Within r2SCAN-D4//ωB97X-D3(BJ), gas-phase electron-attachment dissociation of HfCl$_3$[N(SiMe3)2] into HfCl$_3$⁻ + •N(SiMe3)2 (hmds: bis(trimethylsilyl)amido) (remark: not checked against measurements) is found to have a thermochemical threshold energy at 0 K of 3.68 eV.
Within PBEsol ΔSCF on HSE06 geometries, an O atom (bonded to 1 Si at 1.61 Å and 2 Hf at 2.20 to 2.21 Å; 2.4 Å from the defect's centre; 0.1 Å into the amorphous SiO2 from the interface) at an O vacancy (charge 0; 0.7 Å into the monoclinic HfO2 from the interface) in a stack of m-HfO$_2$(001) on a-SiO$_2$ (remark: atoms' shifts narrowly missed their lab check; one small model of the interface) is found to have a core-level O 1s binding-energy shift (relative to the same atom without the defect) of 0.29 eV, an initial-state part of the O 1s shift (relative to the same atom without the defect) of 0.41 eV and a final-state (screening) part of the O 1s shift (relative to the same atom without the defect) of -0.12 eV.